Calculated properties

## fcc Cu bicrystal with substitutional Te at its Σ5 (210)[001] symmetric tilt boundary, uniaxial tensile strain along the GB normal at 0 K with fixed transverse dimensions, one tellurium atom per 0.14 nm² of GB, bicrystal of 30 sites, 3.6 Å wide at its narrowest, 12 Å between GBs, strain measured from the undoped bicrystal's length
DFT (r2SCAN) results
remark: a rearranged structure's, as it gave way in part first, so it may depend much on the loading steps
distance between the Cu-Te neighbours that the load stretches most (at the highest stress): 5.72 Å
radius of the largest void, to the nearest nucleus (at the highest stress): 2.4 Å
largest lateral slip between neighbouring atoms (at the highest stress): 2.9 Å